Computed values

compound; space group; case; theory; remark; result
rhombohedral SnGeSeTe; R3m; -; DFT (LDA); -; ΔEf -0.22 eV atom⁻¹
rhombohedral ScAlB2N4; R3m; on the lattice of GaAlB2N4; DFT-PBEsol; without LO-TO splitting; ω_max(Γ) 1217 cm-1
BaSrTi2O6; Amm2; +1.5% uniaxial strain along [001]; DFT-PBEsol; doubtful; direction-averaged hole mass mh (harmonic mean) 1.266 m_e
wurtzite AlP; P63mc; -1% biaxial strain in the (0001) plane; MACE-MPA-0 (machine-learned potential); without LO-TO splitting; ω_max(Γ) 405 cm-1
TaSiC2; P3m1; -; SevenNet-0 (machine-learned potential); -; V/N 12.2 Å^3/atom
orthorhombic GeF2; P212121; -; HSE06@PBE; -; computed Eg^dir 5.583 eV
rhombohedral Zr7Co6; R-3m; on the lattice of Nb7Co6; DFT-PBEsol; -; "average distance from each atom to its closest neighbor 2.527 Å; mean first-shell distance at the Zr site 2.814 Å"
trigonal CuGaSSe; P3m1; +0.5% biaxial strain in the (11-20) plane; DFT-PBE; -; "electronic density of states near the Fermi level (within about 0.2 eV) 0.265 states/eV per atom; Fermi-surface average of vF 2.365 10⁵ m/s; elastic strain energy 0.310 meV/atom; direction-averaged in-plane stress σip (positive for tension) 0.485 GPa"
monoclinic In2Ga3Al3N8; Pm; -0.5% biaxial strain in the (001) plane; DFT-PBEsol; -; "elastic strain energy 0.746 meV/atom; direction-averaged in-plane stress σip (positive for tension) -1.859 GPa"
orthorhombic GaB5N4P2; Amm2; at 4.5 GPa; PET-MAD-S 1.6+D3(BJ) (machine-learned potential); -; V/N 10.7 Å^3/atom
YInF6; P4/mmm; -; DFT (LDA); -; V/N 18.5 Å^3/atom
orthorhombic HfZrTi2O8; C222; +1% uniaxial strain along [010]; LAK; -; computed band-gap energy 2.87 eV